orthorhombic copper(II) tantalate (Pmmm) by r²SCAN and HSE06 → highest polar longitudinal optical phonon frequency 941 cm⁻¹
Ba<sub>5</sub>Bi<sub>3</sub>F (I4/mcm) by r²SCAN and r²SCAN+rVV10 → highest polar longitudinal optical phonon frequency 249 cm⁻¹
Ba<sub>2</sub>GaScTe<sub>5</sub> (Cmc2<sub>1</sub>) by r²SCAN and r²SCAN+rVV10 → highest polar longitudinal optical phonon frequency 240 cm⁻¹
AlLaO<sub>6</sub>Te (P-31c) by DFT-r2SCAN → highest polar longitudinal optical phonon frequency 779 cm⁻¹
AlK<sub>3</sub>O<sub>3</sub> (C2/m) by DFT-r2SCAN → highest polar longitudinal optical phonon frequency 810 cm⁻¹
CoO<sub>5</sub>Sn<sub>2</sub> (Cmcm) by r²SCAN+U and PBEsol+U → highest polar longitudinal optical phonon frequency 734 cm⁻¹
Hf2Se3S (P-3m1) by r²SCAN and r²SCAN+rVV10 → highest polar longitudinal optical phonon frequency 297 cm⁻¹
CoLaO<sub>6</sub>Te (P312) by r²SCAN+U → highest polar longitudinal optical phonon frequency 731 cm⁻¹
AlMoO<sub>6</sub>V (P4<sub>2</sub>nm) by r²SCAN+U and HSE06 → highest polar longitudinal optical phonon frequency 864 cm⁻¹
Ag<sub>2</sub>S<sub>3</sub>SeY<sub>2</sub> (Cm) by DFT-r2SCAN → highest polar longitudinal optical phonon frequency 319 cm⁻¹
Ba2Cu2CoO2S2 (I4/mmm) by r²SCAN and PBEsol+U → highest polar longitudinal optical phonon frequency 488 cm⁻¹
arsenious oxide (P2<sub>1</sub>) by r²SCAN and r²SCAN+rVV10 → highest polar longitudinal optical phonon frequency 845 cm⁻¹
Ba<sub>2</sub>CaSe<sub>4</sub>Sn (P2/m) by r²SCAN and r²SCAN+rVV10 → highest polar longitudinal optical phonon frequency 213 cm⁻¹
Br<sub>3</sub>InMg (Pnma) by r²SCAN and r²SCAN+rVV10 → highest polar longitudinal optical phonon frequency 297 cm⁻¹
half-Heusler PdSbSc by DFT-r2SCAN → highest polar longitudinal optical phonon frequency 230 cm⁻¹
S<sub>4</sub>Sn<sub>3</sub> (C2/m) by r²SCAN and r²SCAN+rVV10 → highest polar longitudinal optical phonon frequency 330 cm⁻¹
Fe2HfF8 (I-42m) by r²SCAN+U and HSE06 → highest polar longitudinal optical phonon frequency 598 cm⁻¹
CaC2-type barium dicarbide by DFT-r2SCAN → highest polar longitudinal optical phonon frequency 309 cm⁻¹
double perovskite CrMn<sub>2</sub>O<sub>6</sub>Sb by r²SCAN+U and HSE06 → highest polar longitudinal optical phonon frequency 757 cm⁻¹
YAl2N3 (Cmc21) by DFT-r2SCAN → highest polar longitudinal optical phonon frequency 843 cm⁻¹
Pb2NdAl3O8 (Pn-3m) by DFT-r2SCAN → highest polar longitudinal optical phonon frequency 936 cm⁻¹
Ca3GeS4 (Pmm2) by DFT-r2SCAN → highest polar longitudinal optical phonon frequency 332 cm⁻¹
K2AuBi (Cmcm) by r²SCAN and r²SCAN+rVV10 → highest polar longitudinal optical phonon frequency 160 cm⁻¹
tetragonal thallium indium selenide by r²SCAN and r²SCAN+rVV10 → highest polar longitudinal optical phonon frequency 219 cm⁻¹